Computed values

hexagonal HfCuZn4 (space group P6/mmm, No. 191), in the unit cell of HfPdZn4 by MS2 → density of states within about 0.2 eV of the Fermi energy 0.400 states/eV per atom
orthorhombic K2Ag4BiAs (space group Pmm2, No. 25) by HSE06 → density of states within about 0.2 eV of the Fermi energy 0.069 states/eV per atom, VRH shear modulus G 9.24 GPa, VRH Young's modulus 24.12 GPa, Poisson's ratio (Hill) 0.305, isotropic aggregate VP 2.394 km s⁻¹, polycrystalline shear wave velocity 1.268 km s⁻¹